{"formula": "wurtzite cadmium(II) sulfide", "case": "Au_Cd", "xc": "r2SCAN+rVV10", "distance from the Au atom to its nearest neighbour, S (charge 0) [Å]": 2.38, "displacement of the Au atom from the lattice site (charge 0) [Å]": 0.48}